According to r²SCAN, a pair of W atoms, each substituting for Cu, in copper (space group Fm-3m) (108-site supercell, 4.42 Å apart, on lattice sites 4.37 Å apart, sharing 2 host neighbours) (remark: this method missed its lab check on indium's pairs in Cu and Ag; the interaction reaches far, so further shells and periodic images may matter) has a binding energy (positive if they attract) of 0.193 eV.
According to RPBE on rescaled r2SCAN geometries, interstitial H paired with Ti substituting for Rh in rhodium (space group Fm-3m) (108-site supercell, 3.31 Å apart, sharing 3 host neighbours, H beside 6 Rh) (remark: not checked against measurements) has a binding energy (positive if they attract) of 0.042 eV.
At the HSE06+rVV10 on r2SCAN+rVV10 geometries level, single Hf atom on unsupported 1H-phase MoSe2 monolayer with one substitutional O at an upper-face Se site (remark: the same calculation in r2SCAN+rVV10 missed its lab check; at its deepest site the atom has taken the place of one Mo, which it pushed off; a lower state that displaces an atom of the sheet isn't counted) shows a binding energy (at its deepest site, against the free atom, positive if bound) of 4.52 eV and an energy relative to an adatom on the pristine sheet (at its deepest site) of -2.31 eV.
According to PBEsol on rescaled r2SCAN geometries, the complex of substitutional Ru_Ir with off-centre O_Ir in iridium (space group Fm-3m) (108-site supercell, 4.56 Å apart, on lattice sites 3.85 Å apart, sharing no host neighbours, O beside 3 Ir) (remark: the same calculation in r2SCAN missed its lab check on indium's pairs in Cu and Ag; may include binding to the vacancy beside O) has a binding energy (positive if they attract) of -0.026 eV.